Computed values

| compound | case | functional | remark | formation energy [eV] |
|---|---|---|---|---|
| beta-MgAgSb | neutral Ag vacancy defect, 24-atom cell, chemical potentials of the pure elements | WC | doubtful: it includes the strain energy of another functional's geometry | 0.31 |